Calculated properties

hydroxylated bixbyite In2O3(111), with 3.4 bridging OH per nm², reaction O-H* + WF6 → O-WF5* + HF (first ligand exchange), 1.78 nm² cell; transition-state theory on ωB97M-V//r2SCAN+rVV10 (remark: r2SCAN+rVV10 missed its lab check on barriers; other bonds change too; the products lie above the transition state); lg(k/s⁻¹), adsorbed state → TS, at 100 °C: 0.1; lg(k/s⁻¹), adsorbed state → TS, at 200 °C: 2.8; lg(k/s⁻¹), adsorbed state → TS, at 300 °C: 4.6; lg(k/s⁻¹), adsorbed state → TS, at 400 °C: 5.8
rhombohedral Bi2Se3 (R-3m, #166), Ce replacing Bi, with chemical potentials relative to the elements of 0 eV for Ce and 0 eV for Bi; r2SCAN+rVV10 with HSE06 band edges (remark: not checked against measurements); defect formation energy ΔHD,q (q = +1, EF = EV): -4.23 eV
Pca2₁ ZrO2 with Ba on 3.12% and Ta on 6.25% of the cation sites, stress-free, one quasi-random Zr29Ta2BaO64 cell, lowest unconstrained path found for polarization reversal in 32 formula units; DFT (r2SCAN) (remark: not checked against measurements); polarisation switching barrier: 28.3 meV per formula unit
clean (100) surface of MgO, N atom (bonded to 2 C and Hf) of intact adsorbed Hf(NEtMe)4, coverage 0.71 per nm²; r2SCAN ΔSCF on r2SCAN+rVV10 geometries (remark: its lab check passed, but had no case like this); N 1s binding energy (referenced to the vacuum level of the adsorbate-free surface, calibrated to one measured line): 401.75 eV
wurtzite AlN, Ti–Sc complex (Ti(Al)–Sc(Al)), charge -1, spin 1, about Cs symmetry, nucleus: Al with 4 N at 1.84 to 1.90 Å, 3.18 Å from the atom with the most spin, mean of 2 alike; PBEsol on HSE06 geometries (remark: the isotropic part lacks core polarization); isotropic ²⁷Al HFCC: 11.8 MHz; ²⁷Al anisotropic hyperfine constant b (A∥ = a + 2b): 0.72 MHz
MgZn7Se8 (F-43m), Sn on Zn's site, an ordered alloy, on the 4b site with 4 Se neighbours at a mean 2.47 Å; hybrid DFT (HSE06) (remark: a further charge may be stable); highest stable charge state: 2 e; minimum stable charge q_min: 0.00 e
C (Fd-3m, #227), Pd substitutional, charge -2, spin 1, about C3v symmetry, nucleus: C with 4 C at 1.54 to 1.56 Å, 2.97 Å from the atom with the most spin, mean of 3 alike; DD-PBE0 on HSE06 geometries; isotropic ¹³C hyperfine coupling constant: 5.25 MHz; dipolar ¹³C hyperfine coupling constant T (A∥ = a_iso + 2T): -0.48 MHz; Voronoi atomic spin population ρ: 0.015 electrons
TiSi2O6 in the amorphous state, reaction Si-O + NH3 → Si-NH2 + H-O of one molecule with one Si-O bond, at one 1.64 Å bond picked for a low transition state, with the attacked Si bonded to 4 O, and the leaving O to 1 Si and 1 Ti at an angle of 140° to the bond; rev-vdW-DF2 on r2SCAN+rVV10 geometries (remark: barely checked against measurements; a learned potential made the glass; probably about 0.2 eV too low, to judge by coupled cluster on molecules; the search is unsure in glasses with a metal); E(TS) − E(free molecule) − E(empty glass): -0.13 eV